First-principles data

compound, symmetry, case, theory, result
Co1 Hf3, No. 63, -, DFT-r2SCAN, root-mean-square band velocity at EF 1.89 10⁵ m/s; a-axis plasma frequency 2.50 eV; b-axis plasma energy ħω_p 1.57 eV; ωp (E ∥ c) 2.30 eV
Ca1 O4 Zn3, No. 31, -, DFT-r2SCAN, compression modulus 127 GPa
Mo1 O6 Rh2, No. 136, -, r2SCANh, magnetic moment 0.00 μB per atom
Sc2 Te1, No. 62, -, DFT-r2SCAN, second-highest principal plasma energy divided by the highest 0.53; solar absorptivity of a planar surface 54 %; visible light transmission (VLT) at 10 nm film thickness 40 %; quasi-static Q_LSPR (−ε1/ε2) at 800 nm 0.00; reflectivity at 800 nm 47 %; polarised reflectance contrast ΔR at 800 nm 4 points
(110) Ag2 Ga1 In1 Te4 surface, No. 82, -, DFT-r2SCAN, surface energy σ 0.28 J/m^2
Cu3 Na1 O6 Ti2, No. 12, -, "r2SCAN+U, of the electrons alone, at long wavelengths", birefringence δ 0.060; optical index n 2.423
TiSnO3, R3m, -, DFT-r2SCAN, electronic dielectric permittivity εel (r2SCAN meta-GGA) 6.80
O5 Pb2 Tl2 V1, No. 11, -, r2SCAN+U, elastic shear modulus 10 GPa; Young modulus 27 GPa
BaCaSi4, I-4m2, spin-orbit: if heavy, anisotropic Eliashberg theory in r2SCAN, "anisotropic Eliashberg Tc (r2SCAN, with any spin-orbit correction) 0.7 K"
Ag5 Pd6 Zn1, No. 123, -, DFT-r2SCAN, magnetic moment 0.00 μB per atom
FeVO4, P-1, "double counting: following, bands: pbesol, kelvin: 600, wavelength: 633", "PBEsol+DMFT at 600 K with a U on the anions, paramagnetic, at long wavelengths", DMFT refractive index n in the long-wavelength limit 2.51
(211) Co4 Mn1 Y1 surface, No. 119, -, DFT-r2SCAN, surface energy σ 1.96 J/m^2
Ag2Be17S18, P-421m, temperature: 300, Boltzmann equation in r2SCAN, "Tr(κL)/3 at room temperature from DFT (r2SCAN) and the Boltzmann transport equation 10.87 W/m-K; ⟨Γ/ω⟩ (phonon BTE, r2SCAN, 300 K) 1.47 %; ratio of coherence conductivity κc to total lattice thermal conductivity κL at room temperature (BTE with the r2SCAN functional) 15.29 %"
B2 HfCo, No. 221, -, r2SCAN+rVV10, compression modulus 156 GPa
Ge1 O6 Pt2, No. 58, -, DFT-HSE06, calculated minimum direct band gap 2.35 eV; calculated band gap in the presence of spin-orbit coupling 2.40 eV
Au2 Ga1 In1 Te4, No. 49, -, DFT-r2SCAN, magnetic moment 0.00 μB per atom
Fe2 S1 Se3, No. 6, -, r2SCAN+rVV10, atomic volume 15.6 Å^3/atom
Al1 Ga1 Sb2, No. 156, -, r2SCAN+rVV10, atomic volume 28.8 Å^3/atom
Sc2Ti3O9, Cmcm, -, DFT-r2SCAN, calculated VBM–CBM gap 3.35 eV
Al1 Fe1 N2, No. 33, -, DFT-r2SCAN, atomic volume 10.9 Å^3/atom
Cd3 Sb4 Sr3, No. 220, -, DFT-HSE06, calculated VBM–CBM gap 0.97 eV
LaTe3, Cmcm, (010) surface, DFT-r2SCAN, surface energy σ 0.05 J/m^2
Pt2 Sc1 Si1, No. 63, -, DFT-PBEsol, ρ 12.31 g/cm^3; DOS at the Fermi level 0.27 per eV per atom
Ga1 Ge1 Pt3 Si1 Ti3, No. 8, -, DFT-r2SCAN, magnetic moment 0.00 μB per atom
Co1 Cu1 Hf2 Sn2, No. 31, -, DFT-r2SCAN, magnetic moment 0.00 μB per atom
(SF3)(BF4), P213, no spin, r2SCAN+rVV10, ρ 2.55 g/cm^3; atomization energy per atom 4.12 eV atom⁻¹
(11-23) As1 Pr2 S2 Se3 Zn4 surface, No. 160, -, DFT-PBEsol, surface energy σ 0.67 J/m^2
Ba1 Hf1 Te3, No. 62, -, r2SCANh, magnetic moment 0.00 μB per atom
Fe8Co7Ni, P4/mmm, -, DFT-r2SCAN, formation enthalpy -0.19 eV atom⁻¹
(100) Ge1 Mg2 Sb4 Sn1 surface, No. 82, -, DFT-r2SCAN, surface energy σ 0.55 J/m^2
Al1 Si2 Y1, No. 63, -, r2SCAN+rVV10, magnetic moment 0.00 μB per atom
As5 B6 Cs1, No. 12, -, DFT-HSE06, calculated VBM–CBM gap 1.79 eV